First-principles data

With MEAM (force field), we obtain for the (10-10) surface of Fe2Mn (space group P-3m1) (13.6 Å slab) a surface formation energy of 2.1 J m-2.
Calculations on the (11-20) surface of rhombohedral LaGaO3 (space group R-3c) (11.1 Å film) with MACE-MPA-0 (machine-learned potential) yield a surface formation energy of 1.0 J m-2.
Calculations on the (100) surface of Ruddlesden–Popper TiLaKO4 (3.8 Å slab) with MACE-MPA-0+D3(BJ) (machine-learned potential) yield a surface formation energy of 0.9 J m-2.
Calculations on the (11-20) surface of ordered GaAs0.5Sb0.5 (space group P3m1) (10.6 Å slab) with DFT-r2SCAN yield a surface formation energy of 0.5 J m-2.
With DFT-PBE, we obtain for the (100) surface of Ni2LuGe2 (space group I4/mmm) (4.0 Å slab) a surface formation energy of 1.3 J m-2.
Calculations on the (010) surface of SnGe4Se2Te3 (space group Cm) (6.2 Å slab) with PET-OMat-S (machine-learned potential) yield a surface formation energy of 0.3 J m-2.
With DFT-r2SCAN, we obtain for the (10-10) surface of Zr3Nb2HfC3N3 (space group P31m) (9.5 Å slab) (remark: doubtful: it includes the strain energy of another functional's geometry) a surface formation energy of 3.0 J m-2.
Calculations on the (110) surface of VCrO4-III (9.2 Å slab) with DFT-PBEsol yield a surface formation energy of 1.4 J m-2.
Calculations on the (0001) surface of ilmenite-type SnMgO3 (4.6 Å slab) with SevenNet-l3i5 (machine-learned potential) yield a surface formation energy of 0.8 J m-2.
Calculations on the (11-20) surface of Si3C (space group R3m) (6.6 Å slab) with DFT-PBEsol yield a surface formation energy of 1.1 J m-2.
Calculations on the (100) surface of LaTeF (space group P4/nmm) (6.4 Å slab) with DFT-PBEsol yield a surface formation energy of 0.8 J m-2.
With DFT-PBEsol, we obtain for the (010) surface of In3AlP2As2 (space group Cm) (6.2 Å film) a surface formation energy of 0.7 J m-2.
With SevenNet-l3i5 (machine-learned potential), we obtain for the (111) surface of cubic Ag2O (space group Pn-3m) (5.4 Å film) a surface formation energy of 0.4 J m-2.
With DFT-PBEsol, we obtain for the (001) surface of theta-Al2O3 (space group C2/m) (10.9 Å film) a surface formation energy of 1.7 J m-2. As measured, Al2O3 (phase not stated) has a mean surface energy of 0.905 J/m² (polycrystal).
With PET-MAD-S 1.6 (machine-learned potential), we obtain for the (100) surface of wurtzite-derived ZnSiN2 (5.2 Å slab) a surface formation energy of 1.9 J m-2.
With DFT-r2SCAN, we obtain for the (100) surface of CuCa2O2Cl2 (space group I4/mmm) (5.7 Å slab) (remark: doubtful: it includes the strain energy of another functional's geometry) a surface formation energy of 1.0 J m-2.
With MACE-MPA-0 (machine-learned potential), we obtain for the (010) surface of TiLi2O3 (space group C2/c) (4.3 Å slab) a surface formation energy of 2.0 J m-2.
Calculations on the (001) surface of AlGaCu2O4 (space group Pnnm) (4.4 Å slab) with LAK (remark: doubtful: it includes the strain energy of another functional's geometry) yield a surface formation energy of 1.3 J m-2.
With PET-OMat-S+D3(BJ) (machine-learned potential), we obtain for the (100) surface of Si2CN4 (space group Aea2) (11.0 Å slab) a surface formation energy of 1.4 J m-2.
With RPBE, we obtain for the (001) surface of B1 LiH (16.1 Å slab) a surface formation energy of 0.2 J m-2.
Calculations on the (11-20) surface of HgCdSSe (space group R3m) (4.3 Å slab) with PBE+D3 (remark: doubtful: it includes the strain energy of another functional's geometry) yield a surface formation energy of 0.4 J m-2.
With optB86b-vdW, we obtain for the (100) surface of ordered Sc0.8Al0.2N (space group C2/m) (4.5 Å slab) (remark: doubtful: it includes the strain energy of another functional's geometry) a surface formation energy of 3.8 J m-2.
Calculations on the (11-20) surface of delta-WN (7.1 Å slab) with PET-OMAD-S (machine-learned potential) yield a surface formation energy of 1.9 J m-2.
With PET-OMat-S (machine-learned potential), we obtain for the (11-20) surface of Ga4P2AsSb (space group R3m) (4.1 Å slab) a surface formation energy of 0.4 J m-2.
With DFT-PBEsol, we obtain for the (11-20) surface of KO3Br (space group R3m) (15.1 Å slab) (remark: doubtful: it includes the strain energy of another functional's geometry) a surface formation energy of 0.2 J m-2.
Calculations on the (100) surface of NbSiAs (space group P4/nmm) (3.5 Å film) with DFT-PBE yield a surface formation energy of 1.8 J m-2.
Calculations on the (010) surface of Mo3WTa (space group Cm) (6.7 Å slab) with PET-OMat-S (machine-learned potential) yield a surface formation energy of 2.9 J m-2.
With DFT-PBEsol, we obtain for the (10-11) surface of hcp Y (space group P63/mmc) (10.9 Å film) a surface formation energy of 1.1 J m-2.
With PET-OMat-S (machine-learned potential), we obtain for the (111) surface of face-centered cubic Pd (13.4 Å slab) a surface formation energy of 1.3 J m-2. In experiments on Pd (fcc, Fm-3m), the mean surface energy is 2.1 J/m².
Calculations on the (11-20) surface of ordered In0.5Ga0.5Sb (space group P3m1) (9.1 Å slab) with LAK (remark: doubtful: it includes the strain energy of another functional's geometry) yield a surface formation energy of 0.4 J m-2.
Calculations on the (110) surface of Al2MnCu (space group P4/mmm) (8.0 Å film) with optB88-vdW (remark: doubtful: it includes the strain energy of another functional's geometry) yield a surface formation energy of 1.7 J m-2.
With MEAM (force field), we obtain for the (110) surface of Co (space group Fm-3m) (10.0 Å slab) a surface formation energy of 2.2 J m-2. Experiment gives Co (Fm-3m) a mean surface energy of 1.95 J/m² (solid at melting point).